Relaxed structures from a DFT study of these cases:
- Mo(CO)6 adsorbed on a full inhibitor layer of butanoic acid (bound by nPrCOOH → C4H7O2* + ½ H2; 5.6 per nm²) on bare TiN(100)
- the reaction Mo(CO)6 → Mo(CO)5* + CO* at a full inhibitor layer of butanoic acid (bound by nPrCOOH → C4H7O2* + ½ H2; 5.6 per nm²) on bare TiN(100)
- the reaction [C4H7O2]* + Mo(CO)6 → [C4H7O2]Mo(CO)5* + CO at a full inhibitor layer of butanoic acid (bound by nPrCOOH → C4H7O2* + ½ H2; 5.6 per nm²) on bare TiN(100)
- Mo(CO)6 adsorbed on a full inhibitor layer of butanoic acid (bound by nPrCOOH → C4H7O2* + ½ H2; 5.6 per nm²), less one molecule per cell, on bare TiN(100)
- the reaction Mo(CO)6 → Mo(CO)5* + CO* at a full inhibitor layer of butanoic acid (bound by nPrCOOH → C4H7O2* + ½ H2; 5.6 per nm²), less one molecule per cell, on bare TiN(100)
- the reaction [C4H7O2]* + Mo(CO)6 → [C4H7O2]Mo(CO)5* + CO at a full inhibitor layer of butanoic acid (bound by nPrCOOH → C4H7O2* + ½ H2; 5.6 per nm²), less one molecule per cell, on bare TiN(100)

They can include metastable forms and reference structures, such as a clean host or a free molecule. Learned potentials proposed many of the starting structures, and made any amorphous part.

A slab (C41H63MoN80O23Ti80), relaxed in r2SCAN+rVV10 with the first 80 atoms held:
288
Lattice="13.3585 0 0 0 13.3585 0 0 0 32.5" pbc="T T F"
N 0 0 6
N 6.679 0 6
Ti 4.676 0.668 6
Ti 11.355 0.668 6
N 2.672 1.336 6
N 9.351 1.336 6
Ti 0.668 2.004 6
Ti 7.347 2.004 6
N 5.343 2.672 6
N 12.023 2.672 6
Ti 3.34 3.34 6
Ti 10.019 3.34 6
N 1.336 4.008 6
N 8.015 4.008 6
Ti 6.011 4.676 6
Ti 12.691 4.676 6
N 4.008 5.343 6
N 10.687 5.343 6
Ti 2.004 6.011 6
Ti 8.683 6.011 6
N 0 6.679 6
N 6.679 6.679 6
Ti 4.676 7.347 6
Ti 11.355 7.347 6
N 2.672 8.015 6
N 9.351 8.015 6
Ti 0.668 8.683 6
Ti 7.347 8.683 6
N 5.343 9.351 6
N 12.023 9.351 6
Ti 3.34 10.019 6
Ti 10.019 10.019 6
N 1.336 10.687 6
N 8.015 10.687 6
Ti 6.011 11.355 6
Ti 12.691 11.355 6
N 4.008 12.023 6
N 10.687 12.023 6
Ti 2.004 12.691 6
Ti 8.683 12.691 6
Ti 0 0 8.112
Ti 6.679 0 8.112
N 4.676 0.668 8.112
N 11.355 0.668 8.112
Ti 2.672 1.336 8.112
Ti 9.351 1.336 8.112
N 0.668 2.004 8.112
N 7.347 2.004 8.112
Ti 5.343 2.672 8.112
Ti 12.023 2.672 8.112
N 3.34 3.34 8.112
N 10.019 3.34 8.112
Ti 1.336 4.008 8.112
Ti 8.015 4.008 8.112
N 6.011 4.676 8.112
N 12.691 4.676 8.112
Ti 4.008 5.343 8.112
Ti 10.687 5.343 8.112
N 2.004 6.011 8.112
N 8.683 6.011 8.112
Ti 0 6.679 8.112
Ti 6.679 6.679 8.112
N 4.676 7.347 8.112
N 11.355 7.347 8.112
Ti 2.672 8.015 8.112
Ti 9.351 8.015 8.112
N 0.668 8.683 8.112
N 7.347 8.683 8.112
Ti 5.343 9.351 8.112
Ti 12.023 9.351 8.112
N 3.34 10.019 8.112
N 10.019 10.019 8.112
Ti 1.336 10.687 8.112
Ti 8.015 10.687 8.112
N 6.011 11.355 8.112
N 12.691 11.355 8.112
Ti 4.008 12.023 8.112
Ti 10.687 12.023 8.112
N 2.004 12.691 8.112
N 8.683 12.691 8.112
Ti 4.675 0.679 10.211
Ti 11.354 0.674 10.236
N 9.352 1.333 10.246
Ti 0.669 2.02 10.248
Ti 7.349 1.997 10.213
N 5.345 2.675 10.244
Ti 3.333 3.337 10.219
Ti 10.027 3.34 10.223
Ti 6.017 4.673 10.228
Ti 12.699 4.684 10.238
N 4.011 5.343 10.248
Ti 2.006 6.022 10.229
Ti 8.687 6.002 10.232
Ti 4.686 7.344 10.219
Ti 11.348 7.35 10.233
Ti 0.662 8.669 10.218
Ti 7.347 8.682 10.232
N 5.346 9.348 10.245
Ti 3.347 10.001 10.203
Ti 10.009 10.014 10.241
N 1.329 10.692 10.23
Ti 6.019 11.347 10.217
Ti 12.656 11.349 10.224
N 4.003 12.024 10.233
Ti 1.995 12.719 10.229
Ti 8.695 12.68 10.22
N 6.68 13.353 10.246
N 13.351 0.004 10.261
N 2.668 1.342 10.259
N 12.029 2.675 10.27
N 1.338 4.016 10.267
N 8.017 4.002 10.262
N 10.692 5.342 10.264
N 6.686 6.675 10.261
N 13.357 6.681 10.263
N 2.675 8.015 10.254
N 9.347 8.012 10.265
N 12.017 9.348 10.259
N 8.015 10.685 10.27
N 10.682 12.022 10.255
N 3.344 3.344 12.249
N 10.024 3.333 12.249
Ti 1.327 10.694 12.205
Ti 3.978 12.021 12.236
N 4.683 0.636 12.262
N 11.36 0.679 12.346
Ti 9.355 1.321 12.344
N 7.319 1.978 12.272
Ti 5.345 2.665 12.344
N 12.726 4.697 12.303
Ti 4.027 5.349 12.349
N 8.697 5.972 12.303
N 2.005 6.062 12.287
N 4.692 7.331 12.288
N 11.333 7.336 12.306
N 0.698 8.709 12.296
N 7.33 8.707 12.293
Ti 5.331 9.353 12.346
N 3.317 10.046 12.274
N 5.97 11.342 12.274
N 12.698 11.346 12.325
N 8.687 12.696 12.289
Ti 13.35 13.349 12.289
Ti 6.67 13.35 12.349
Ti 2.677 1.341 12.372
N 0.677 2.012 12.391
Ti 12.032 2.673 12.397
Ti 1.355 4.035 12.39
Ti 8.012 3.979 12.386
N 6.02 4.666 12.357
Ti 10.691 5.329 12.381
Ti 0.012 6.716 12.383
Ti 6.69 6.664 12.379
Ti 2.686 8.04 12.372
Ti 9.34 8.017 12.383
Ti 12.023 9.349 12.373
N 10.003 10.006 12.353
Ti 7.996 10.704 12.401
Ti 10.69 12.02 12.388
N 1.989 12.692 12.353
O 9.179 1.591 14.317
O 3.762 5.242 14.342
O 3.131 1.423 14.364
O 5.118 2.455 14.355
O 11.899 3.019 14.427
O 8.182 3.599 14.401
O 1.7 4.366 14.386
O 10.911 5.032 14.4
O 7.002 6.841 14.389
O 13.216 7.042 14.435
O 9.02 7.832 14.385
O 3.031 8.215 14.419
O 12.226 9.059 14.384
O 5.046 9.209 14.358
O 7.622 11.005 14.442
O 10.692 11.969 14.378
O 6.656 13.028 14.352
O 3.346 11.848 14.805
C 4.184 1.838 14.935
C 8.699 2.578 14.943
C 2.705 4.891 14.944
C 6.919 11.929 14.939
C 11.562 4.108 14.978
C 8.017 7.324 14.97
C 12.667 8.034 14.993
C 4.093 8.64 14.967
O 12.725 12.47 15.131
C 11.56 11.998 15.294
C 2.414 12.099 15.444
H 10.387 9.555 16.037
H 5.448 11.001 16.049
O 1.115 2.417 16.098
C 1.069 1.281 16.186
H 13.13 4.592 16.174
H 9.163 10.755 16.225
C 6.233 11.731 16.267
C 4.303 1.577 16.411
C 8.813 2.526 16.439
C 12.069 4.391 16.369
C 2.656 5.174 16.417
H 9.182 5.416 16.412
H 8.686 0.389 16.481
H 7.456 5.178 16.528
H 2.311 6.211 16.486
C 8.065 7.236 16.467
C 12.428 8.016 16.481
C 4.242 8.471 16.454
H 5.741 12.667 16.524
H 4.085 0.519 16.564
H 10.303 1.013 16.623
H 5.92 2.941 16.614
H 11.446 7.532 16.595
C 11.14 11.475 16.635
H 6.397 1.273 16.709
H 9.517 3.315 16.711
H 11.622 5.325 16.711
H 4.742 5.655 16.671
H 3.936 7.457 16.702
H 5.296 8.587 16.711
C 10.083 10.39 16.669
Mo 0.942 12.68 16.742
H 8.88 7.864 16.821
H 12.289 9.044 16.804
H 3.473 2.099 16.898
H 7.867 2.841 16.875
H 1.885 4.557 16.877
C 8.28 5.788 16.906
H 7.123 7.608 16.879
H 2.386 9.454 16.858
C 9.276 1.175 16.963
C 5.625 1.976 17.032
H 12.124 2.331 16.994
H 4.345 4.002 16.992
H 0.301 6.334 16.957
C 3.988 5.017 17.137
H 3.781 10.465 17.131
H 7.396 10.217 17.242
H 12.031 11.128 17.151
H 10.792 12.339 17.213
H 1.031 7.877 17.326
C 3.398 9.451 17.265
C 11.964 3.312 17.444
C 0.091 7.32 17.359
C 7.068 11.239 17.438
H 7.971 11.847 17.524
C 0.725 10.966 17.799
H 10.953 3.305 17.853
C 9.901 9.961 18.123
C 2.338 12.955 18.078
C 13.044 13.349 18.203
H 0.609 3.465 18.281
H 9.103 9.232 18.261
C 8.405 5.667 18.417
C 9.18 1.052 18.477
H 10.821 9.521 18.518
C 5.55 2.049 18.551
C 12.927 3.548 18.6
C 3.86 5.305 18.625
O 0.594 10.184 18.635
H 8.564 4.629 18.722
C 3.385 9.094 18.747
H 5.383 10.732 18.717
H 9.593 0.103 18.827
H 8.142 1.1 18.809
H 3.511 6.323 18.805
H 9.245 6.258 18.794
H 12.032 6.632 18.844
C 12.962 7.207 18.797
H 9.663 10.821 18.756
C 6.306 11.31 18.752
H 4.71 2.671 18.868
H 7.501 6.024 18.917
H 2.686 8.28 18.949
O 3.138 13.07 18.909
H 5.4 1.065 18.996
H 9.732 1.846 18.987
H 6.457 2.482 18.977
H 12.789 4.542 19.024
H 6.031 12.34 18.99
O 12.445 0.322 19.124
H 3.142 4.627 19.097
H 4.816 5.185 19.138
H 4.375 8.774 19.082
H 12.767 8.187 19.23
H 12.764 2.823 19.398
H 0.339 6.704 19.428
H 3.083 9.942 19.362
H 6.912 10.927 19.576

A slab (C42H63MoN80O24Ti80), relaxed in r2SCAN+rVV10 with the first 80 atoms held:
290
Lattice="13.3585 0 0 0 13.3585 0 0 0 32.5" pbc="T T F"
N 0 0 6
N 6.679 0 6
Ti 4.676 0.668 6
Ti 11.355 0.668 6
N 2.672 1.336 6
N 9.351 1.336 6
Ti 0.668 2.004 6
Ti 7.347 2.004 6
N 5.343 2.672 6
N 12.023 2.672 6
Ti 3.34 3.34 6
Ti 10.019 3.34 6
N 1.336 4.008 6
N 8.015 4.008 6
Ti 6.011 4.676 6
Ti 12.691 4.676 6
N 4.008 5.343 6
N 10.687 5.343 6
Ti 2.004 6.011 6
Ti 8.683 6.011 6
N 0 6.679 6
N 6.679 6.679 6
Ti 4.676 7.347 6
Ti 11.355 7.347 6
N 2.672 8.015 6
N 9.351 8.015 6
Ti 0.668 8.683 6
Ti 7.347 8.683 6
N 5.343 9.351 6
N 12.023 9.351 6
Ti 3.34 10.019 6
Ti 10.019 10.019 6
N 1.336 10.687 6
N 8.015 10.687 6
Ti 6.011 11.355 6
Ti 12.691 11.355 6
N 4.008 12.023 6
N 10.687 12.023 6
Ti 2.004 12.691 6
Ti 8.683 12.691 6
Ti 0 0 8.112
Ti 6.679 0 8.112
N 4.676 0.668 8.112
N 11.355 0.668 8.112
Ti 2.672 1.336 8.112
Ti 9.351 1.336 8.112
N 0.668 2.004 8.112
N 7.347 2.004 8.112
Ti 5.343 2.672 8.112
Ti 12.023 2.672 8.112
N 3.34 3.34 8.112
N 10.019 3.34 8.112
Ti 1.336 4.008 8.112
Ti 8.015 4.008 8.112
N 6.011 4.676 8.112
N 12.691 4.676 8.112
Ti 4.008 5.343 8.112
Ti 10.687 5.343 8.112
N 2.004 6.011 8.112
N 8.683 6.011 8.112
Ti 0 6.679 8.112
Ti 6.679 6.679 8.112
N 4.676 7.347 8.112
N 11.355 7.347 8.112
Ti 2.672 8.015 8.112
Ti 9.351 8.015 8.112
N 0.668 8.683 8.112
N 7.347 8.683 8.112
Ti 5.343 9.351 8.112
Ti 12.023 9.351 8.112
N 3.34 10.019 8.112
N 10.019 10.019 8.112
Ti 1.336 10.687 8.112
Ti 8.015 10.687 8.112
N 6.011 11.355 8.112
N 12.691 11.355 8.112
Ti 4.008 12.023 8.112
Ti 10.687 12.023 8.112
N 2.004 12.691 8.112
N 8.683 12.691 8.112
Ti 4.674 0.677 10.216
Ti 11.351 0.669 10.243
Ti 0.675 2.019 10.247
Ti 7.352 1.993 10.215
N 5.346 2.674 10.239
Ti 3.333 3.343 10.217
Ti 10.024 3.335 10.221
Ti 6.014 4.674 10.225
Ti 12.698 4.676 10.232
Ti 2.002 6.022 10.231
Ti 8.683 6.003 10.224
Ti 4.684 7.344 10.219
Ti 11.349 7.347 10.221
Ti 7.352 8.682 10.22
N 5.342 9.35 10.239
Ti 3.323 10.014 10.226
Ti 10.016 10.029 10.237
N 1.331 10.692 10.211
Ti 6.018 11.349 10.215
Ti 12.686 11.343 10.243
N 4.003 12.023 10.243
Ti 8.694 12.687 10.223
N 13.356 0.005 10.263
N 2.67 1.338 10.262
N 9.353 1.333 10.256
N 12.029 2.671 10.269
N 1.338 4.016 10.266
N 8.015 4.001 10.257
N 4.009 5.345 10.254
N 10.69 5.34 10.253
N 6.684 6.676 10.257
N 13.357 6.684 10.263
N 2.676 8.016 10.259
N 9.348 8.015 10.257
Ti 0.671 8.695 10.251
N 12.017 9.349 10.256
N 8.018 10.688 10.261
N 10.69 12.025 10.265
Ti 1.994 12.692 10.251
N 6.68 13.352 10.252
N 3.346 3.349 12.246
N 10.017 3.332 12.246
Ti 0.009 0.004 12.285
N 4.691 0.639 12.276
N 7.321 1.977 12.272
Ti 5.358 2.665 12.335
N 12.717 4.689 12.297
N 8.693 5.977 12.297
N 1.999 6.059 12.289
N 4.699 7.326 12.279
N 11.319 7.323 12.264
N 0.677 8.669 12.31
N 7.338 8.707 12.275
Ti 5.341 9.365 12.336
N 3.341 10.038 12.286
Ti 1.32 10.682 12.301
N 5.979 11.339 12.268
N 12.681 11.354 12.32
Ti 3.981 12.024 12.26
N 8.694 12.702 12.292
N 11.364 0.684 12.355
Ti 2.695 1.347 12.378
Ti 9.346 1.326 12.368
N 0.678 2.014 12.389
Ti 12.026 2.678 12.392
Ti 1.343 4.026 12.389
Ti 8.012 3.991 12.371
N 6.018 4.672 12.352
Ti 4.022 5.335 12.364
Ti 10.687 5.331 12.363
Ti 0.007 6.717 12.389
Ti 6.685 6.666 12.374
Ti 2.709 8.027 12.375
Ti 9.329 8.01 12.369
Ti 11.997 9.35 12.365
N 10.003 10.02 12.353
Ti 8.022 10.701 12.383
Ti 10.718 12.026 12.428
N 2.003 12.707 12.374
Ti 6.664 13.339 12.361
O 5.162 2.536 14.34
O 11.933 8.949 14.342
O 5.108 9.208 14.34
O 3.165 1.525 14.373
O 9.104 1.599 14.366
O 11.794 3.01 14.416
O 8.122 3.618 14.388
O 1.641 4.38 14.387
O 10.825 5.031 14.37
O 3.702 5.258 14.374
O 6.999 6.863 14.383
O 13.032 6.993 14.428
O 9.011 7.861 14.381
O 3.144 8.126 14.423
C 1.146 10.17 14.402
O 7.719 10.982 14.389
O 10.838 12.111 14.427
O 6.647 12.954 14.374
O 3.617 12.019 14.838
C 4.182 2.018 14.943
C 2.602 4.984 14.942
C 12.274 7.879 14.929
C 7.002 11.871 14.934
C 8.551 2.574 14.958
C 11.341 4.041 14.979
C 8.002 7.369 14.966
C 4.207 8.56 14.953
O 12.893 12.45 15.24
O 0.989 9.641 15.394
C 11.64 12.332 15.382
O 0.729 2.162 15.501
C 2.672 12.175 15.492
C 1.045 1.174 15.963
H 10.999 6.817 16.175
H 5.647 10.893 16.156
H 1.847 6.393 16.252
C 11.691 7.658 16.292
C 6.479 11.588 16.317
H 8.296 0.357 16.402
C 4.252 1.959 16.438
C 2.418 5.462 16.355
C 4.475 8.275 16.405
C 8.467 2.481 16.456
C 11.388 4.173 16.482
H 4.686 7.201 16.459
C 7.996 7.355 16.47
H 11.094 8.533 16.54
H 8.545 5.3 16.58
H 6.824 5.564 16.622
H 4.765 1.019 16.677
H 5.98 3.197 16.696
H 12.099 4.981 16.671
H 5.397 8.79 16.673
H 6.053 12.498 16.74
H 10.017 12.811 16.654
H 6.801 1.169 16.766
H 3.245 1.841 16.835
H 9.493 2.54 16.815
H 7.935 3.346 16.848
H 4.483 4.058 16.805
H 10.42 4.589 16.78
H 3.391 5.739 16.756
H 8.936 7.772 16.834
H 7.189 8.007 16.812
H 7.941 10.093 16.754
C 11.027 12.413 16.751
H 11.309 2.054 16.915
H 0.676 4.371 16.924
H 10.235 10.431 16.907
Mo 1.233 12.699 16.855
C 7.871 1.182 16.975
C 7.774 5.946 17.007
H 2.411 8.268 17.007
C 4.97 3.126 17.095
H 13.266 6.469 17.135
H 2.158 3.518 17.237
C 11.733 2.966 17.346
C 1.694 4.505 17.288
H 11.946 10.531 17.261
C 7.502 10.96 17.25
H 12.809 2.807 17.352
C 12.696 7.363 17.395
C 3.362 8.661 17.368
H 3.26 9.752 17.365
C 10.989 11.035 17.418
H 8.319 11.668 17.405
H 11.615 13.099 17.363
H 0.06 8.178 17.462
C 1 10.966 17.89
C 2.785 12.971 17.997
C 0.302 0.162 18.454
C 8.137 1.003 18.462
C 7.811 5.897 18.526
H 6.111 9.829 18.467
C 4.979 2.981 18.61
O 0.841 10.104 18.634
C 6.901 10.573 18.592
H 9.206 0.87 18.652
C 1.704 4.985 18.732
H 11.279 6.358 18.692
C 11.995 7.184 18.733
O 3.707 13.081 18.69
C 11.253 3.184 18.777
H 10.178 3.381 18.812
H 1.318 6.002 18.822
H 3.768 7.085 18.795
C 3.635 8.169 18.781
H 7.612 0.135 18.865
H 5.487 2.063 18.915
H 7.701 4.874 18.895
H 8.756 6.288 18.913
C 10.697 11.138 18.907
H 7.812 1.878 19.03
H 3.961 2.924 19.005
H 7.004 6.495 18.958
H 11.442 8.087 19
H 5.477 3.825 19.091
H 2.72 4.987 19.133
H 6.45 11.434 19.092
H 9.78 11.702 19.094
H 11.756 4.047 19.221
H 4.542 8.616 19.194
H 7.654 10.149 19.259
O 13.338 0.656 19.442
H 11.461 2.321 19.407
H 1.1 4.334 19.368
H 10.579 10.154 19.363
H 11.51 11.65 19.428
H 12.7 6.979 19.54
H 2.81 8.416 19.451
